Calculated properties

We ran PBEsol on Ir substituting for Si (IrSi) in beta-Si3N4 (net charge +1 e) (remark: its small supercell probably lowers the symmetry) and found that its distance from Ir to N (the nearest N) is 1.83 Å, its stretching force constant between Ir and N (the nearest N) is 29.7 eV/Å², its distance from Ir to N (the 2nd to 3rd nearest N) is 1.93 Å, its stretching force constant between Ir and N (the 2nd to 3rd nearest N) is 18.8 eV/Å², its distance from Ir to N (the 4th nearest N) is 1.98 Å and its stretching force constant between Ir and N (the 4th nearest N) is 12.7 eV/Å².